crystal, space group, method, remark, highest zone-center phonon [cm⁻¹]
Lu3AlO6, "R-3, rhombohedral", r²SCAN, without LO-TO splitting, 665